Computed values

monoclinic CrO2Cl2 (P2_1), at a pressure of 1 GPa
functional: HSE06+D3
calculated min. direct gap: 3.567 eV